| Compound | Space group | Case | Theory | Electron affinity (EA) [eV] |
|---|---|---|---|---|
| MgGeN2 | P3m1 | (11-20) surface, 9.6 Å film | HSE06+D3(BJ) | 3.65 |